DFT-PBEsol predicts that Cu5AuAgIn5 in Cm has a mean distance from the Cu site to its 10 nearest neighbours of 2.670 Å.